r2SCAN gives SrRuOsP2 (I-4m2) a mean atoms-in-molecules (AIM) basin volume for Sr of 18.5 Å^3, a mean atoms-in-molecules (AIM) basin volume for Ru of 16.9 Å^3, a mean atoms-in-molecules (AIM) basin volume for Os of 19.2 Å^3 and a mean atoms-in-molecules (AIM) basin volume for P of 19.1 Å^3.

r2SCAN+U+rVV10 predicts that VK4Br6 (R-3c) has an electron DOS mass mde of 12 m0, an electron effective density of states (Nc) at 300 K of 9.9e+20 cm^-3, an energy distance to the next-lowest conduction band with the same spin orientation of 0.00 eV, an effective hole mass for density of states calculations of 25 m0, a valence band effective density of states Nv at 300 K of 3.2e+21 cm^-3 and a spacing between the uppermost valence band and the next one of like spin of 0.00 eV.

r2SCAN+rVV10 gives AsSe2 (C2) a B0 of 19 GPa.

r2SCAN gives AlPtRh (I4mm) a N(EF) including spin-orbit coupling of 0.45 per eV per atom and a cohesive energy Ec including the spin-orbit interaction of 5.43 eV atom⁻¹.

r2SCAN+rVV10 gives CsTlGa2Cl8 (R-3) an electron DOS mass mde of 0.60 m0, an electron effective density of states (Nc) at 300 K of 1.2e+19 cm^-3, an energy separation to the next conduction band of 0.68 eV, an effective mass of holes of 4.4 m0, an effective hole mass for density of states calculations of 11 m0 and a valence band effective density of states Nv at 300 K of 9.2e+20 cm^-3.

r2SCAN predicts that Ga2VTi (P4/mmm) has an absorption cross section per unit volume of a small sphere in water from 400 to 700 nm of 14 μm²/μm³ and an absorption cross section per unit volume of a small sphere in water from 700 to 1350 nm of 5.6 μm²/μm³.

r2SCAN predicts that Ba3Pd9Sn2 (Immm) has a mean atoms-in-molecules (AIM) basin volume for Ba of 27.3 Å^3, a mean atoms-in-molecules (AIM) basin volume for Pd of 22.0 Å^3 and a mean atoms-in-molecules (AIM) basin volume for Sn of 22.0 Å^3.

r2SCAN predicts that Sn4Ni (Fddd) has an imaginary part of the interband dielectric function at 3 eV of 20 and an imaginary part of the interband dielectric function at 5 eV of 5.5.